{"compound": "FeLiCl₄", "space_group": "I4̄", "system": "(100)-oriented surface, 8.4 Å thick layer", "method": "DFT (LDA)", "surface energy [J/m2]": 0.20}
{"compound": "TaPt2", "space_group": "Pnma", "system": "(001) surface, 17.0 Å film", "method": "EAM (force field)", "surface energy [J/m2]": 2.25}
{"compound": "PtTa₅", "space_group": "C2/m", "system": "(110)-oriented surface, 12.7 Å thick layer", "method": "BEEF-vdW", "remark": "doubtful: it includes the strain energy of another functional's geometry", "surface energy [J/m2]": 2.83}
{"compound": "Na₂KP", "space_group": "Pmmn", "system": "(010)-oriented surface, 6.4 Å thick layer", "method": "HSE12", "remark": "doubtful: it includes the strain energy of another functional's geometry", "surface energy [J/m2]": 0.31}
{"compound": "Co₆BSn₂", "space_group": "Fm3̄m", "system": "(111)-oriented surface, 8.6 Å thick layer", "method": "DFT (PBEsol)", "surface energy [J/m2]": 1.97}
{"compound": "magnesium hexafluorostannate (MgSnF₆)", "space_group": "R3̄", "system": "(112̄0)-oriented surface, 8.0 Å thick layer", "method": "HSE12", "remark": "doubtful: it includes the strain energy of another functional's geometry", "surface energy [J/m2]": 0.75}
{"compound": "ordered GaP₀.₅Sb₀.₅", "space_group": "I4̄2d", "system": "(110)-oriented surface, 4.1 Å thick layer", "method": "PET-OMat-S (machine-learned potential)", "surface energy [J/m2]": 0.43}
{"compound": "CuSc₃", "space_group": "Immm", "system": "(010)-oriented surface, 9.5 Å thick layer", "method": "vdW-DF2", "remark": "doubtful: it includes the strain energy of another functional's geometry", "surface energy [J/m2]": 1.01}
{"compound": "Fe5As", "space_group": "Cmmm", "system": "(010) surface, 5.9 Å film", "method": "DFT (r2SCAN)", "remark": "doubtful", "surface energy [J/m2]": 2.69}
{"compound": "ordered Cd₀.₅Zn₀.₅O", "space_group": "Pna2₁", "system": "(100)-oriented surface, 5.9 Å thick layer", "method": "vdW-DF-cx", "remark": "doubtful: it includes the strain energy of another functional's geometry", "surface energy [J/m2]": 1.10}
{"compound": "Ir₅Ru₄V₄", "space_group": "I4/m", "system": "(100)-oriented surface, 14.5 Å thick layer", "method": "DFT (r2SCAN)", "remark": "doubtful: it includes the strain energy of another functional's geometry", "surface energy [J/m2]": 3.33}
{"compound": "RhNi2Te6", "space_group": "P-31m", "system": "(10-10) surface, 17.5 Å film", "method": "DFT (r2SCAN)", "surface energy [J/m2]": 0.65}
{"compound": "Ru2Co", "space_group": "P-3m1", "system": "(0001) surface, 6.3 Å film", "method": "DFT (r2SCAN)", "remark": "doubtful", "surface energy [J/m2]": 2.61}
{"compound": "MoTa₂", "space_group": "I4/mmm", "system": "(110)-oriented surface, 11.3 Å thick layer", "method": "r2SCAN+SOC", "remark": "doubtful: it includes the strain energy of another functional's geometry", "surface energy [J/m2]": 2.73}
{"compound": "Sc4HfN4", "space_group": "R-3m", "system": "(10-11) surface, 5.5 Å film", "method": "HSE03", "remark": "doubtful: it includes the strain energy of another functional's geometry", "surface energy [J/m2]": 2.35}
{"compound": "Nb₅S₂", "space_group": "I4/mmm", "system": "(110)-oriented surface, 9.5 Å thick layer", "method": "hybrid DFT (HSE06)", "remark": "doubtful: it includes the strain energy of another functional's geometry", "surface energy [J/m2]": 1.57}